Calculated properties

formula; space group; case; method; remark; result
Ag6Cu; I4/mmm, no. 139; neutral copper vacancy, 35-atom cell; DFT (r2SCAN); -; "average outward breathing displacement of the defect's nearest neighbours -0.025 Å; greatest distance moved by any host atom 0.100 Å"
Li2NbO3; C2/m, no. 12; lithium-site cadmium (site 3 of 3), 1 in 12; DFT (r2SCAN); -; "lattice parameter a 5.265 Å; unit cell dimension b 8.864 Å; c 5.314 Å; ⟨d⟩ from the doped site to its 6 NNs 2.244 Å; atomic volume change ΔΩ/Ω_0 3.548 %"
InGa2As3; C222_1, no. 20; -; DFT (r2SCAN); -; "lattice parameter a 5.827 Å; unit cell dimension b 17.40 Å; c 5.811 Å; D_calc 5.402 g/cm^3; mean distance to the closest neighbouring atom 2.488 Å; shortest interatomic contact 2.457 Å"
Co3Cu4; R3m, no. 160; copper-site gold (site 3 of 4), 25% Au; DFT (r2SCAN); -; "DOS near E_F (about ±0.4 eV) 0.577 states/eV per atom; electron spin polarization in an energy window around E_F -53.32 %; total spin magnetic moment of the cell 5.449 μ_B; largest local magnetic moment (spin contribution) 1.934 μ_B"
Sc2Ge; P4/nmm, no. 129; -; DFT (r2SCAN); -; "lattice parameter a 4.073 Å; c 7.460 Å"
TiPdAu; I4mm, no. 107; (110) slab, 9.4 Å film; DFT (LDA); -; DOS near E_F (about ±0.2 eV) 0.748 states/eV per atom
Ag2BiO3; Pnn2, no. 34; oxygen-site phosphorus (site 1 of 3), 1 in 12; OFR2; doubtful: it includes the strain energy of another functional's geometry; energy of substitution 2.09 eV
ordered In0.375Ga0.5Al0.125N; R3m, no. 160; indium-site lead (site 2 of 3), 1 in 9; r2SCANh; -; calculated HOMO-LUMO energy gap ΔE_HL 0.000 eV